Calculated properties

## Co$_{24}$Fe$_{5}$ (I-43m)
DFT-r2SCAN results
volume: 11.0 A^3/atom

## Nd2CuSbO7 (Imma)
r2SCAN+U results
volume: 12.9 A^3/atom